Zr₃TiS₈ (No. 166) by LDA => TiS₂–ZrS₂ mixing energy (Fd3̄m endmembers as reference) 11.68 meV atom⁻¹